HfZrV<sub>2</sub>Sn<sub>2</sub> in Cmcm; SevenNet-0 (machine-learned potential) (remark: doubtful: it relaxed to a cell whose proportions differ from the given one's by over 8%); speed of sound (shear waves, polycrystal): 1.613 km s⁻¹; elastic-constant Debye temperature T<sub>D</sub>: 198.3 K
CsTaO3 in Pm-3m; MACE-MPA-0 (machine-learned potential); average volume per atom: 14 Å³/atom
LuMgPO in R-3m; GGA-PBEsol; average volume per atom: 17 Å³/atom
Mg2GaBiO6 in R3; QSGW; theoretical E<sub>gap</sub>: 3.9 eV